Calculated properties

PBE0-D3(BJ)//ωB97X-D3(BJ) gives the gas-phase dissociative ionization e⁻ + Hacnac → CH3NHC(CH2)CHC(O)CH3⁺ (rearranged) + H + 2 e⁻ (parent molecule: 4-methylamino-3-penten-2-one) a thermochemical threshold energy at 0 K of 10.70 eV.
HSE06 + Boltzmann transport with a constant mean free path predicts that MnP-type IrSi (Pnma) (r2SCAN structure, axes b < a < c) (remark: the same calculation in r2SCAN missed its lab check; the lattice has imaginary phonons at 295 K in one or more functionals; so anisotropic that a polycrystal's value can lie far from the mean) has an apparent carrier density from the size of the mean Hall coefficient at 295 K of 1.17 ×10²² cm⁻³ and a Hall mobility at 295 K per nm of mean free path of 3.00 cm²/(V s).
a collision-limit estimate on ωB97M-V//PBE0-D3(BJ) gives the gas-phase reaction SnMe3(OH) → SnMe3 + OH (remark: not checked against measurements) a log10 of an upper bound on the high-pressure rate constant in s⁻¹ (200 °C) of -26.7, a log10 of an upper bound on the high-pressure rate constant in s⁻¹ (300 °C) of -19.0 and a log10 of an upper bound on the high-pressure rate constant in s⁻¹ (400 °C) of -13.6.
ωB97M-V//r²SCAN+rVV10 predicts that the reaction Hf* + 4 F* + SiBr4(g) → Hf vacancy + HfF3Br(g) + SiFBr3(g) at a top Hf atom (originally bonded to 6 F) on HfF4(100) (1.52 nm² cell) (remark: r2SCAN+rVV10 missed its lab check on which materials etch) has an overall reaction energy per atom removed of 3.33 eV.
r²SCAN+rVV10 predicts that polar orthorhombic Hf0.5Zr0.5O2 (space group 29) with cation-site Dy at 18.8% and compensating O vacancies on 4.69% of the O sublattice (σ = 0, single SQS configuration, Hf13Zr13Dy6O61) (remark: the polar phase is strongly distorted; a more distorted form of the stress-free polar phase is lower) has an effective coordination number of O of 3.3 and a mean bond length of O of 2.151 Å.
LAK on r²SCAN geometries gives an O atom (neighbours Ga at 1.85 Å (which has 3 O), Ga at 1.93 Å (4 O), Zn at 2.02 Å (4 O), Zn at 2.49 Å (5 O); 2.69 Å from the defect) at an O vacancy holding one H (charge +1; as H on metal; the missing O was bonded to 1 In, 1 Ga and 2 Zn; nearest metals Ga at 1.7 Å, In at 2.2 Å, Zn at 2.9 Å, Zn at 3.0 Å and Zn at 3.0 Å) in a-InGaZnO (In:Ga:Zn = 3:1:2) (remark: such values missed their lab check; a learned potential made the glass; includes a lasting rearrangement of the glass) a quadrupole coupling C_Q of ¹⁷O of 4.22 MHz and a field-gradient asymmetry η of 0.24.
PBEsol + Landauer transport gives Mo-site Sn in the (112)[1-10] symmetric tilt GB of MoSi2 (C11b) (solute coverage 2.44 atoms/nm²) (remark: the same calculation in r2SCAN missed its lab check on pure metals' clean boundaries; may not be converged; sensitive to the cell, as the crystal has few channels) a specific resistance added to the clean boundary's of -3.3 fΩ m², a specific resistance of 10.4 fΩ m², a mean electron reflection probability of 60.0 % and a Landauer conductance per area of 0.05778 ×10¹⁵ S/m².
RPBE//rev-vdW-DF2 gives the reaction Ir(EtCp)(CO)2* + O* → Ir(cyclo[C(CHCH3)CHCHCHCH])(CO)2* + OH* on Ir(111) an activation barrier from the separately adsorbed reactants of 1.14 eV.
PBEsol on HSE06 geometries predicts that Ge on N's site in wurtzite GaN (P63mc) (charge +1, spin 1, about C3v symmetry, nucleus: Ge with 4 Ga at 2.26 to 2.35 Å, part of the defect and with the most spin) (remark: the isotropic part lacks core polarization) has an isotropic ⁷³Ge hyperfine coupling a of 2.03 MHz and an axial ⁷³Ge hyperfine coupling b (A∥ = a + 2b) of 12.5 MHz.
optB88-vdW//rev-vdW-DF2 predicts that RhF5 (P21/c) (remark: not checked against measurements; open d shells are described poorly without a U) has a formation energy of -1.48 eV/atom.
r²SCAN+rVV10 predicts that the reaction Y-O + H2O → Y-OH + H-O of one molecule with one Y-O bond in Y2Si2O7 with an amorphous structure (at one 2.31 Å bond picked as typical, with the attacked Y bonded to 7 O, and the leaving O to 1 Si and 2 Y at angles of 87° and 127° to the bond, in the product) (remark: a learned potential made the glass; other bonds change too; the attacked bond doesn't fully break) has a Bader charge of the attacked Y of 2.28 e, a Bader charge of the leaving O of -1.51 e, a Bader charge of the molecule's O of -1.38 e and a Bader charge of the transferred H of 0.64 e.
RPBE predicts that oxygen vacancy near the a-SiO2/a-InGaZnO4 interface (model 2) (2.1 Å into the amorphous InGaZnO4 from interface 2, total charge 0, reaction: the O vacancy + H2 → 2 H on its cations) (remark: one path at one site in one model; the H2 is bound to the site; not checked against measurements) has a reverse barrier of 0.71 eV.